| Formula | Space group | Case | Method | Remark | Result |
|---|---|---|---|---|---|
| CNTi₂ | I4₁/amd | point defect Sbᵢ, ordered alloy | PBEsol on r2SCAN geometries | not checked against measurements; it pushes an atom of N off its site | E_sol(Sb) vs. bulk Sb 11.47 eV |
| monoclinic HfO₂(001) film on an amorphous SiO₂ substrate | - | interstitial H (charge -1; 0.4 Å into the monoclinic HfO2 from the interface; nearest its centre are H at 0.0 Å, Hf at 1.9 Å and Hf at 2.0 Å) in a stack | PBEsol on HSE06 geometries | atoms' shifts narrowly missed their lab check; one small model of the interface | defect-induced initial-state O 1s core-level shift for one atom 3.4 Å from the defect center -0.35 eV; defect-induced initial-state Si 2p core-level shift for one atom 3.5 Å from the defect center -0.37 eV; defect-induced initial-state O 1s core-level shift for one atom 3.6 Å from the defect center -0.27 eV; defect-induced initial-state Hf 4f core-level shift for one atom 3.6 Å from the defect center -0.32 eV |
| a-InGaO (In:Ga = 2:1) | - | In atom (bonded to 5 O and 1 H; to 6 O without the defect; 2.23 Å from the defect) at an O vacancy holding one H (charge +1; as H on metal; the missing O was bonded to 2 In and 1 Ga; nearest metals Ga at 2.0 Å, In at 2.1 Å, In at 2.2 Å, In at 3.4 Å and In at 3.6 Å) | r²SCAN | such values missed their lab check, which had only other elements; a learned potential made the glass; includes a lasting rearrangement of the glass; the sign means little, as η is near 1 | quadrupole coupling constant C_Q of ¹¹⁵In 112 MHz; quadrupolar asymmetry 1 |
| AlH2Br adsorbed on Al-terminated D023-ZrAl3(110) | - | - | r2SCAN+rVV10//rev-vdW-DF2 | the same calculation in rev-vdW-DF2 missed its lab check on binding energies | harmonic-oscillator adsorption free energy at 10 Pa, 200 °C -1.13 eV; harmonic-oscillator adsorption free energy at 10 Pa, 300 °C -0.87 eV; harmonic-oscillator adsorption free energy at 10 Pa, 400 °C -0.61 eV |
| low-density a-InGaZnO₄ (ρ = 5.24 g/cm³) | - | O atom (bonded to 2 In and 1 Zn; 2.79 Å from the defect) at an O vacancy with one H 3.1 Å away (charge -1; as H on metal; the missing O was bonded to 1 In, 2 Ga and 1 Zn; the metals nearest to the vacant site are Zn at 1.6 Å, In at 2.0 Å, Ga at 2.3 Å, In at 3.2 Å and Ga at 3.4 Å) | HSE06 on r2SCAN geometries | such values missed their lab check; a learned potential made the glass; it may ionize in a larger cell; metals trap two of the electrons, and in HSE06 such forms are almost never as stable as charge +1 | ¹⁷O C_Q 4.65 MHz |
| Ru | P63/mmc | ordered alloy with Nb on 1 of 16 Ru sites, neutral Ru15Nb cell of symmetry P-6m2 | PBEsol | - | lattice constant a_avg expressed for the parent unit cell 2.704 Å; mean cell parameter c, normalised to the host cell 4.283 Å |
| SnF4(001) | - | reaction Sn(Me2amd)2* + 2 F* → Sn vacancy + SnF2(Me2amd)2(g) (Me2amd = N,N'-dimethylacetamidinate) at a top Sn atom (originally bonded to 6 F), 1.65 nm² cell | rev-vdW-DF2//r2SCAN+rVV10 | not checked against measurements | etch product desorption energy 3.81 eV |
| the reaction N2H4* → 2 NH2* on Ir(211) precovered with 1.6 (MeCp) per nm² | - | 1.82 nm² cell | harmonic transition-state theory on RPBE//rev-vdW-DF2 | - | log10(k_f/s⁻¹) at 200 °C 12.9; log10(k_f/s⁻¹) at 300 °C 13.0; log10(k_f/s⁻¹) at 400 °C 13.1; log10 k_b (s⁻¹ per site, unit coverages) at 300 °C -9.8 |